First-principles data

In3AsSb2 in Imm2, no. 44, (010)-oriented surface, 20.7 Å thin film by MACE-MPA-0 (machine-learned potential) -> E_surf 0.39 J/m^2
WNbS2Se2 in P3m1, no. 156, tantalum replacing tungsten, 1 out of 4 by DFT-LDA (remark: doubtful) -> density of electronic states g(E) within roughly 0.4 eV on either side of the Fermi level 0.500 states/eV per atom
ordered Sc0.8Al0.2N in C2/m, no. 12, (100)-oriented surface, 9.0 Å thin film by DFT (PBEsol) -> E_surf 3.59 J/m^2
Si12CN15 in P3, no. 143 by PBEsol0 -> calculated energy of the lowest unoccupied state relative to the highest occupied state 3.328 eV, highest spin magnetic moment among all atomic sites 0.383 μ_B
ordered CdS0.75Se0.25 in P3m1, no. 156 by DFT (PBE) -> calculated widest band gap in the vicinity of the Fermi level 1.000 eV, calculated energy of the lowest unoccupied state relative to the highest occupied state 1.000 eV
ThS3 in P2_1/m, no. 11 by r²SCAN+D3(BJ) -> cell volume per atom 25.6 Å³ per atom
ordered Ta0.5Nb0.5C in P4/mmm, no. 123 by r2SCAN meta-GGA -> density of electronic states g(E) within roughly 0.2 eV on either side of the Fermi level 0.312 states/eV per atom, mean Fermi speed 9.284 10⁵ m/s
WSSe in P-6m2, no. 187, bismuth replacing tungsten (next to 6 S), 1 out of 8 by rev-vdW-DF2 -> substitution energy 5.23 eV
CuPt-ordered GaAlAs2 in R3m, (11-20) surface, 8.1 Å film by DFT-LDA (remark: doubtful: it includes the strain energy of another functional's geometry) -> E_surf 0.83 J/m^2
AlN, sheet by r2SCAN meta-GGA -> conduction band minimum below the vacuum level 2.14 eV
Ga2InAlSb4 in P-42m, no. 111 by r2SCAN meta-GGA -> calculated band gap 0.45 eV
VHfSe4 in P2/m, no. 10, two-dimensional (2D) nanosheet, 1-layer-thick film by PBE+D3(BJ) -> density of electronic states g(E) within roughly 0.2 eV on either side of the Fermi level 0.431 states/eV per atom, electron spin polarization in an energy window around E_F 76.95 %, highest spin magnetic moment among all atomic sites 1.205 μ_B